Calculated properties

At the r²SCAN level, the (201) facet of orthorhombic AuSi (Pnma, orthorhombic) shows a work function of 4.84 eV.